compound & symmetry & system & functional & remark & ²⁹Si isotropic hyperfine coupling constant [MHz] & anisotropic ²⁹Si hyperfine constant b (A∥ = a + 2b) [MHz] \\
\hline
4H-silicon carbide & - & sulfur–magnesium defect pair (SC–MgSi), 4H polytype, charge +1, spin 1/2, on the quasi-cubic site of C and the quasi-cubic site of Si, about C1 symmetry, nucleus: Si with 4 C at 1.85 to 1.89 Å, 1.85 Å from the atom with the most spin & HSE & the isotropic part lacks core polarization & 31.5 & -1.34 \\
diamond cubic silicon & Fd$\bar{3}$m & lithium–gold defect pair (Li$_\text{i}$–Au$_\text{Si}$), charge 0, spin 1, about C3v symmetry, nucleus: Si with 4 Si at 2.36 Å, 5.95 Å from the atom with the most spin, mean of 6 alike & HSE & the ground state is unsure; the isotropic part lacks core polarization & -10.9 & -2.21 \\
β-silicon nitride & - & magnesium–carbon defect pair (MgSi–CSi), charge -1, spin 1/2, about C1 symmetry, nucleus: Si with 4 N at 1.68 to 1.75 Å, 3.25 Å from the atom with the most spin & HSE & the isotropic part lacks core polarization & 12.5 & -0.65 \\
zinc-blende Si$_{0.5}$Ge$_{0.5}$ & F$\bar{4}$3m & gold on the silicon site (AuSi), an ordered alloy, charge +1, spin 1, about C1 symmetry, nucleus: Si with 4 Ge at 2.38 to 2.41 Å, 3.96 Å from the atom with the most spin, mean of 2 alike & r²SCAN on HSE06 geometries & the ground state is unsure; the isotropic part lacks core polarization & -7.86 & -2.07 \\
alpha-quartz silicon dioxide & - & tin–magnesium defect pair (SnSi–MgSi), charge -1, spin 1/2, about C1 symmetry, nucleus: Si with 4 O at 1.60 to 1.63 Å, 3.37 Å from the atom with the most spin & HSE & HSE06, which gave the structure, may spread the hole too far; the isotropic part lacks core polarization & 13.2 & -1.78 \\